Formula	Case	Method	Remark	⁶⁷Zn quadrupolar coupling constant C_Q [MHz]
amorphous InGaZnO4 of low density (5.24 g/cm³)	Zn atom (bonded to 4 O; to 3 O without the defect; 3.98 Å from the defect) at interstitial H (charge -1; as a hydroxyl; nearest metals Zn at 2.4 Å, Zn at 2.5 Å, Zn at 2.6 Å, In at 3.1 Å and Ga at 3.3 Å)	HSE06 on r2SCAN geometries	such values missed their lab check; a learned potential made the glass; metals trap two of the electrons, and in HSE06 such forms are almost never as stable as charge +1; includes a lasting rearrangement of the glass	-31.9